First-principles data

compound  space group  system  theory  remark  energy of substitution [eV]
Ge8SiC  Imm2, orthorhombic  Al_Si center, 1 in 5  r2SCAN+rVV10  doubtful: it includes the strain energy of another functional's geometry  0.32
Cs2Al2As2O9  P-1, triclinic  Sn_As center, 1 in 8  r2SCAN  doubtful: two programs disagree under PBEsol  2.57
Ba3VO5  I4/mcm, tetragonal  Sr_Ba center (10-fold site), 1 in 12  SCAN+rVV10  doubtful: it includes the strain energy of another functional's geometry  0.52
RuIr3  P4/mmm, tetragonal  Cu_Ir center (next to 8 Ir and 4 Ru), 1 in 24  r2SCAN  -  0.70
titanite-type CaGe2O5  C2/c  Zn substituting for Ca, 1 in 4  r2SCAN  -  4.67
Sc2SbTe  P4/mmm, tetragonal  Se_Te center, 1 in 8  HSE06  doubtful: it includes the strain energy of another functional's geometry  -0.92
LaScP  I4/mmm  Lu substituting for Sc, 1 in 10  PET-OMAD-S (machine-learned potential)  -  0.28
NbSe2 (niobium(IV) selenide)  Cm, monoclinic  As_Se center (site 2 of 2), 1 in 24  HSE06+D3(BJ)  -  1.39